First-principles data

the trigonal HgBi₂ (101̄0) surface (space group No. 164) (15.6 Å thick film) was studied in hybrid DFT (HSE06), where its theoretical band gap equals 0.00 eV. KNaO (space group Cmmm) was studied in WC, where its theoretical band gap equals 0.82 eV. Within hybrid DFT (HSE06), the orthorhombic Ti₃VC₃ (001) surface (space group No. 63) (8.6 Å thick film) is found to have a theoretical band gap of 0.00 eV. Within hybrid DFT (HSE06), the tetragonal ScAuAg (100) surface (space group No. 129) (7.0 Å thick film) is found to have a theoretical band gap of 0.00 eV. Rb4Zn2PbSn (space group Amm2) was studied in DFT (PBEsol), where its theoretical band gap equals 0.39 eV. rhombohedral Ni₃Sn₂ (space group No. 166) was studied in hybrid DFT (HSE06), where its theoretical band gap equals 0.00 eV. trigonal NaLiCa₂In₂F₁₂ (space group No. 143) was studied in SCAN0, where its theoretical band gap equals 7.96 eV. Within MS1, the cubic ordered W₀.₂₅Mo₀.₇₅ (110) surface (space group No. 225) (8.9 Å thick film) is found to have a theoretical band gap of 0.00 eV. The (101) surface of CaFe2Si2 (space group I4/mmm) (10.8 Å film) was studied in hybrid DFT (HSE06), where its theoretical band gap equals 0.00 eV. A thin (110)-oriented layer of Ba₂CaTeO₆ (~12 Å thick, outermost O replaced by Se) was studied in HISS+SOC, where its theoretical band gap equals 1.55 eV. the monoclinic Zr₂N₂O (100) surface (space group No. 12) (9.5 Å thick film) was studied in hybrid DFT (HSE06), where its theoretical band gap equals 2.56 eV. tetragonal BaRh₂B₂ (space group No. 139) was studied in rMS-RPBEl, where its theoretical band gap equals 0.00 eV.